Computed values

Q: What does DFT (r2SCAN) give for a defect pair of a Ta atom occupying a Hf lattice site and a Ga atom occupying a Hf lattice site (Ta(Hf)–Ga(Hf)) in monoclinic HfZrO4 in Pc (ordered alloy phase)?
A: The Eb for (Ga(Hf)-Ta(Hf))⁺¹ formed from Ga(Hf)⁰ + Ta(Hf)⁺¹ (energy released on pairing) is 0.23 eV, the Eb for (Ga(Hf)-Ta(Hf))⁰ formed from Ga(Hf)⁻¹ + Ta(Hf)⁺¹ (energy released on pairing) is 0.35 eV, the Eb for (Ga(Hf)-Ta(Hf))⁻¹ formed from Ga(Hf)⁻¹ + Ta(Hf)⁰ (energy released on pairing) is 0.08 eV and the Eb for (Ga(Hf)-Ta(Hf))⁻² formed from Ga(Hf)⁻¹ + Ta(Hf)⁻¹ (energy released on pairing) is 0.07 eV.